Simulation summary

Ag2RhMg3 (P-3m1, no. 164) | PBEsol | N(E) within ~0.4 eV of E_F: 0.330 states/eV per atom | G_Hill: 38.34 GPa | Hill-averaged Young's modulus: 100.5 GPa | stiffness matrix element C11: 157.9 GPa | stiffness matrix element C12: 61.21 GPa | stiffness matrix element C13: 48.98 GPa
AgBa5 (P4/mmm, no. 123), (110) surface plane, 5.9 Å thick film | PBEsol | surface energy γ: 0.36 J/m2
Mo2VB2 (P4/mbm, no. 127), (101) surface plane, 9.6 Å thick film | r2SCAN+SOC | WF: 3.90 eV
Hf3Ta4C7 (C2/m), neutral C vacancy (site 1 of 4), 42-atom cell, from the pure elements | PET-OMat-S (machine-learned potential) | formation enthalpy: 0.83 eV
Hf3Co2Ga4 (P-6), Sn substituting for Ga (9-fold site), 12.5% Sn | HSE06 | N(E) within ~0.4 eV of E_F: 0.293 states/eV per atom
orthorhombic La2CoO4 (Cmce) | r2SCAN | magnetic moment: 0.39 μB/atom
Al4Pt2MoTi (Pmm2, no. 25) | PBEsol+DMFT | largest screened d-shell local moment in the paramagnetic phase: 0.370 Bohr magnetons | largest instantaneous d-electron local moment: 1.808 Bohr magnetons | mass enhancement factor: 1.178
AuNb4SiC2 (P-6m2, no. 187), nitrogen substitutional on carbon, 1-in-8 replacement | vdW-DF2 (remark: doubtful: it includes the strain energy of another functional's geometry) | substitutional energy: -0.83 eV